Computed values

[RuF₂(OH)(H₂O)₃] in aqueous solution, octahedral, doublet
functional: ωB97M-V/SMD//B3LYP-D4 with 12 explicit outer waters
sum of IAO charges on the outer-shell water molecules: 0.15 e

aqueous-phase [Hf(C$_{2}$H$_{5}$NO$_{2}$)(OH)$_{4}$(H$_{2}$O)], octahedral, singlet, ligand bound by 1 carboxyl O, protonated at amine N; ligand, in any protonation state: glycinate
functional: ωB97M-V/SMD//B3LYP-D4 with 12 explicit outer waters
sum of IAO charges on the outer-shell water molecules: -0.13 e

[VO$_{2}$(O$_{2}$)(OH)]²⁻ dissolved in water, roughly trigonal bipyramidal, singlet, ligand bound by 2 O; ligand, in any protonation state: peroxide
functional: ωB97M-V/SMD//B3LYP-D4 with 12 explicit outer waters
sum of IAO charges on the outer-shell water molecules: -0.51 e

aqueous-phase [Fe(C$_{4}$H$_{3}$O$_{6}$)(H$_{2}$O)$_{3}$], octahedral, sextet, ligand bound by 1 alcohol O and 2 carboxyl O, protonated at alcohol O; ligand, in any protonation state: L-tartrate
functional: ωB97M-V/SMD//B3LYP-D4 with 12 explicit outer waters
sum of IAO charges on the outer-shell water molecules: 0.12 e

[Fe(C$_{3}$H$_{4}$N$_{2}$)(H$_{2}$O)$_{5}$]2+ cation in aqueous media, octahedral, quintet, ligand bound by 1 ring N, protonated at ring N; ligand, in any protonation state: pyrazole
functional: ωB97M-V/SMD//B3LYP-D4 with 12 explicit outer waters
sum of IAO charges on the outer-shell water molecules: 0.49 e

aqueous-phase [Cu(C$_{6}$H$_{6}$O$_{7}$)(H$_{2}$O)$_{3}$], octahedral, doublet, ligand bound by 1 alcohol OH and 2 carboxyl O, protonated at carboxyl O and coordinated alcohol O; ligand, in any protonation state: citrate
functional: ωB97M-V/SMD//B3LYP-D4 with 12 explicit outer waters
sum of IAO charges on the outer-shell water molecules: 0.02 e

[WO$_{2}$(C$_{2}$H$_{4}$NO$_{2}$)(OH)$_{2}$]⁻ dissolved in water, octahedral, singlet, ligand bound by 1 amine N and 1 carboxyl O; ligand, in any protonation state: glycinate
functional: ωB97M-V/SMD//B3LYP-D4 with 12 explicit outer waters
sum of IAO charges on the outer-shell water molecules: -0.21 e

[CdF$_{2}$(OH)(H$_{2}$O)$_{3}$]⁻ dissolved in water, S = 0 state in an octahedral environment
functional: ωB97M-V/SMD//B3LYP-D4 with 12 explicit outer waters
sum of IAO charges on the outer-shell water molecules: -0.34 e

aqueous [SbCl4(H2O)]⁻, square pyramidal, singlet
functional: ωB97M-V/SMD//B3LYP-D4 with 12 explicit outer waters
sum of IAO charges on the outer-shell water molecules: -0.12 e

[CoF$_{3}$(H$_{2}$O)$_{3}$]⁻ dissolved in water, quartet state, octahedral geometry
functional: ωB97M-V/SMD//B3LYP-D4 with 12 explicit outer waters
sum of IAO charges on the outer-shell water molecules: -0.26 e

[Si(C$_{2}$H$_{3}$O$_{2}$)(OH)$_{4}$]⁻ dissolved in water, trigonal bipyramidal, singlet, ligand bound by 1 carboxyl O; ligand, in any protonation state: acetate
functional: ωB97M-V/SMD//B3LYP-D4 with 12 explicit outer waters
sum of IAO charges on the outer-shell water molecules: -0.37 e

aqueous-phase [VOF$_{2}$(OH)(H$_{2}$O)$_{2}$], S = 0 state in an octahedral environment
functional: ωB97M-V/SMD//B3LYP-D4 with 12 explicit outer waters
remark: a species may have a lower form
sum of IAO charges on the outer-shell water molecules: 0.21 e

[In(C$_{2}$H$_{6}$O$_{7}$P$_{2}$)(H$_{2}$O)$_{4}$]+ in aqueous media, octahedral, singlet, ligand bound by 2 phosphoryl O, protonated at alcohol O and phosphoryl O ×2; ligand, in any protonation state: 1-hydroxyethane-1,1-diphosphonate
functional: ωB97M-V/SMD//B3LYP-D4 with 12 explicit outer waters
sum of IAO charges on the outer-shell water molecules: 0.63 e

aqueous-phase [Hf(C$_{2}$H$_{3}$O$_{2}$)(OH)$_{3}$(H$_{2}$O)$_{3}$], capped octahedral, singlet, ligand bound by 1 carboxyl O; ligand, in any protonation state: acetate
functional: ωB97M-V/SMD//B3LYP-D4 with 12 explicit outer waters
sum of IAO charges on the outer-shell water molecules: -0.11 e

[Si(C$_{6}$H$_{4}$NO$_{2}$)(OH)$_{4}$]⁻ dissolved in water, octahedral, singlet, ligand bound by 1 carboxyl O and 1 ring N; ligand, in any protonation state: picolinate
functional: ωB97M-V/SMD//B3LYP-D4 with 12 explicit outer waters
sum of IAO charges on the outer-shell water molecules: -0.41 e

[ScCl(H$_{2}$O)$_{7}$]2+ cation in aqueous media, tetragonal antiprism in the singlet state
functional: ωB97M-V/SMD//B3LYP-D4 with 12 explicit outer waters
sum of IAO charges on the outer-shell water molecules: 0.62 e

aqueous-phase [As(C$_{6}$H$_{4}$O$_{2}$)(OH)], trigonal pyramidal, singlet, ligand bound by 2 phenolic O; ligand, in any protonation state: catecholate
functional: ωB97M-V/SMD//B3LYP-D4 with 12 explicit outer waters
sum of IAO charges on the outer-shell water molecules: -0.12 e

[Pd(NH$_{3}$)(H$_{2}$O)$_{3}$]2+ cation in aqueous media, square planar, S = 0
functional: ωB97M-V/SMD//B3LYP-D4 with 12 explicit outer waters
sum of IAO charges on the outer-shell water molecules: 0.56 e

aqueous-phase [Ge(C$_{6}$H$_{4}$O$_{2}$)$_{2}$(H$_{2}$O)$_{2}$], octahedral, singlet, ligand bound by 4 phenolic O; ligand, in any protonation state: catecholate
functional: ωB97M-V/SMD//B3LYP-D4 with 12 explicit outer waters
sum of IAO charges on the outer-shell water molecules: 0.20 e

[Ru(HO$_{2}$)(OH)$_{4}$(H$_{2}$O)]⁻ dissolved in water, octahedral, triplet, ligand bound by 1 O, protonated at O; ligand, in any protonation state: peroxide
functional: ωB97M-V/SMD//B3LYP-D4 with 12 explicit outer waters
sum of IAO charges on the outer-shell water molecules: -0.43 e

[SiO$_{2}$(C$_{2}$H$_{3}$O$_{2}$)(OH)]²⁻ dissolved in water, tetrahedral, singlet, ligand bound by 1 carboxyl O; ligand, in any protonation state: acetate
functional: ωB97M-V/SMD//B3LYP-D4 with 12 explicit outer waters
sum of IAO charges on the outer-shell water molecules: -0.71 e

aqueous [SnCl3(OH)2(H2O)]⁻, octahedral, singlet
functional: ωB97M-V/SMD//B3LYP-D4 with 12 explicit outer waters
sum of IAO charges on the outer-shell water molecules: -0.07 e

[B(O$_{2}$)(OH)$_{3}$]²⁻ dissolved in water, tetrahedral, singlet, ligand bound by 1 O; ligand, in any protonation state: peroxide
functional: ωB97M-V/SMD//B3LYP-D4 with 12 explicit outer waters
sum of IAO charges on the outer-shell water molecules: -0.71 e

[Si(C$_{2}$H$_{4}$NO$_{2}$)$_{2}$(OH)$_{3}$]⁻ dissolved in water, trigonal bipyramidal, singlet, ligand bound by 2 amine N; ligand, in any protonation state: glycinate
functional: ωB97M-V/SMD//B3LYP-D4 with 12 explicit outer waters
sum of IAO charges on the outer-shell water molecules: -0.45 e